Simulation summary

With r2SCAN+rVV10, we obtain for the surface formed by adsorbing HBr on bare rutile SnO2(110) at an areal density of 4.7 nm⁻² (1.29 nm² surface cell) (remark: from a provisional projection; sensitive to the slab's thickness) a mean ICOHP of the intact Sn–O back bonds before modification, for surface Sn bonded to 1 Br of the added atoms of -5.00 eV and a mean ICOHP of the intact Sn–O back bonds after modification, for surface Sn bonded to 1 added Br of -4.51 eV.
With r2SCAN+rVV10, we obtain for initially bare tetragonal SrTiO3(001), TiO2-ended, after replacing 7.4 O per nm² by S (1.21 nm² cell) (remark: a rebuilt layer, which a real surface needn't reach; from a provisional projection) a mean pre-modification ICOHP of the unbroken back bonds to O for a lifted surface Sr atom that binds 4 added S of -0.69 eV and a ⟨ICOHP⟩ of intact Sr–O back bonds after modification (lifted surface Sr carrying 4 added S) of -0.86 eV.